AgCdAlTe3 (space group Cm)
functional: r2SCAN
total magnetic moment per atom: 0.00 μ_B/atom